Calculated properties

1. (2×2)-O/Ru(0001) (0.25 ML, hcp hollow), surface Ru atom (bonded to O and 9 Ru, and to C and Ru of the adsorbate; 1.1 Å below the adsorbate-free surface's top heavy atom; one of 2 alike) beside the adsorbed product of the step Ru(dmbd)(CO)3 → Ru(dmbd)(CO)2* + CO* (dmbd = 2,3-dimethylbutadiene), surface coverage 0.99 nm⁻²: r2SCAN ΔSCF on r2SCAN+rVV10 geometries (remark: its lab check passed, but had no case like this; the product may have lower forms) Ru 3d5/2 core-level binding energy relative to EF (calibrated against one experimental peak) 280.08 eV, Ru 3d5/2 BE shift from the substrate signal 0.08 eV, initial-state contribution to the Ru 3d5/2 core-level shift relative to the substrate peak 0.10 eV, relaxation contribution to the Ru 3d5/2 chemical shift with respect to the substrate peak -0.02 eV
2. amorphous HfO₂ with 6.7 OH groups/nm², N atom (bonded to 2 H and C, and to Hf of the surface) of intact adsorbed BuNH2, surface coverage 0.84 nm⁻²: r2SCAN ΔSCF on r2SCAN+rVV10 geometries (remark: its lab check passed, but had no case like this; one small patch, and a learned potential made the glass) N 1s core-electron binding energy (CEBE) from the adsorbate-free substrate's vacuum level on a scale anchored to one measured line 404.51 eV
3. amorphous oxide of In and Ga in the atomic ratio 1:5, O atom (bonded to 3 Ga; 2.80 Å from the defect) at interstitial H (charge -1; as H on metal; nearest metals Ga at 1.5 Å, Ga at 2.8 Å, Ga at 3.1 Å, Ga at 3.3 Å and In at 3.4 Å): HSE06 on r2SCAN geometries (remark: such values missed their lab check; a learned potential made the glass; usually not the lowest form at this charge) ¹⁷O C_Q 5.30 MHz
4. reaction HCNH(g) → NH(g) + CH(g), parent molecule: iminomethyl radical: PBE0-D3(BJ)//ωB97X-D3(BJ) (remark: not checked against measurements) 0 K bond dissociation energy 7.12 eV